Q: What does GW (G0W0 from r2SCAN) give for majindeite (Mg2Mo3O8)?
A: The calculated band gap E_g is 3.11 eV.

Task: estimate the HSE result for Tl2SeOF4 [Cmcm].
Answer: calculated band gap E_g 4.47 eV